First-principles data

The reaction OctPO3H2* → OctPO3H2 at a full inhibitor layer of octylphosphonic acid (bound by OctPO3H2 + OH* → PC8H17O3* + H* + H2O; 5.0 per nm²) on amorphous HfO$_2$ with 6.7 OH per 100 Å² of surface (1.19 nm² supercell) was studied in transition-state theory on ωB97M-V//r2SCAN+rVV10 (remark: r2SCAN+rVV10 missed its lab check on layers' densities and losses; from a constrained structure, not a true saddle; one patch of a glass that a learned potential made; with estimated vibrations), where its E$_a$(forward, 250 °C) in the Arrhenius rate law equals 0.53 eV and its lg(k$_{forward}$/s⁻¹) at 250 °C equals 8.4. A full inhibitor layer of 1,3-diisopropylimidazol-2-ylidene (bound by IiPr → C9H15N2* + ½ H2) on pristine (100) surface of TiN (1.78 nm² supercell, coverage of 1.7 molecules/nm²) was studied in rev-vdW-DF2//r2SCAN+rVV10 (remark: r2SCAN+rVV10 missed its lab check on layers' densities and losses; its electronic state is in doubt), where its mean per-molecule reaction energy (ΔE) equals -1.27 eV.